According to DFT-PBE, NbRuCN in P3m1 has a basal-plane ρλ of 7.373 10⁻¹⁶ Ω m² and a ρλ product along [001] of 18.41 10⁻¹⁶ Ω m².
According to PW91, AlB2-type MgB2 has a basal-plane ρλ of 8.501 10⁻¹⁶ Ω m² and a ρλ product along [001] of 10.62 10⁻¹⁶ Ω m².
According to vdW-DF-C09, ZrTe2 in P-3m1 has a basal-plane ρλ of 25.50 10⁻¹⁶ Ω m² and a ρλ product along [001] of 56.71 10⁻¹⁶ Ω m².
According to DFT-PBE, TaAl2 in P6/mmm has a basal-plane ρλ of 11.66 10⁻¹⁶ Ω m² and a ρλ product along [001] of 9.232 10⁻¹⁶ Ω m².
At the PBE+D3(BJ) level, PtSeTe in P3m1 shows a basal-plane ρλ of 18.67 10⁻¹⁶ Ω m² and a ρλ product along [001] of 22.38 10⁻¹⁶ Ω m².
At the DFT-PBEsol level, TaHfC2 in R-3m shows a basal-plane ρλ of 10.37 10⁻¹⁶ Ω m² and a ρλ product along [001] of 9.457 10⁻¹⁶ Ω m².
At the DFT-PBEsol level, Pt2CuIn in P4/mmm shows a basal-plane ρλ of 18.65 10⁻¹⁶ Ω m² and a ρλ product along [001] of 11.61 10⁻¹⁶ Ω m².
At the PBE+D3(BJ) level, NiS in P4/nmm shows a basal-plane ρλ of 5.859 10⁻¹⁶ Ω m² and a ρλ product along [001] of 24.95 10⁻¹⁶ Ω m².
At the DFT-PBEsol level, ordered GaP0.5As0.5 in R-3m (on the lattice of Al2PAs) shows a basal-plane ρλ of 8.043 10⁻¹⁶ Ω m² and a ρλ product along [001] of 8.221 10⁻¹⁶ Ω m².
According to DFT-PBE, NbCrCN in P3m1 has a basal-plane ρλ of 10.94 10⁻¹⁶ Ω m² and a ρλ product along [001] of 19.79 10⁻¹⁶ Ω m².
According to DFT-PBEsol, RhPtAl2 in P4/mmm has a basal-plane ρλ of 7.442 10⁻¹⁶ Ω m² and a ρλ product along [001] of 23.76 10⁻¹⁶ Ω m².
According to DFT-PBE, Cu3Rh in R-3m (on the lattice of Ru3Rh) has a basal-plane ρλ of 7.595 10⁻¹⁶ Ω m² and a ρλ product along [001] of 9.787 10⁻¹⁶ Ω m².
According to rev-vdW-DF2, FeSe in P4/nmm (remark: doubtful) has a basal-plane ρλ of 11.99 10⁻¹⁶ Ω m² and a ρλ product along [001] of 231.8 10⁻¹⁶ Ω m².
According to DFT-PBEsol, TaMoN in P3m1 has a basal-plane ρλ of 7.307 10⁻¹⁶ Ω m² and a ρλ product along [001] of 5.909 10⁻¹⁶ Ω m².
At the DFT-PBEsol level, MoSiC2 in R3m shows a basal-plane ρλ of 15.06 10⁻¹⁶ Ω m² and a ρλ product along [001] of 38.38 10⁻¹⁶ Ω m².